Simulation summary

We ran r2SCAN meta-GGA on La$_3$Pd$_{13}$B$_2$ (P6/mmm, No. 191) and found that its bulk modulus B$_0$ is 139 GPa.